Simulation summary

Compound, System, Method, Remark, Stable charge state across the 4H-SiC band gap [e]
one C atom replacing Si in the vicinity of the SiO₂/4H-SiC(112̄0) interface, "4.8 Å deep in the a-SiO₂ layer measured from interface 2, bonded to 4 O", r²SCAN, one site in one model; shallow levels aren't counted, 0.00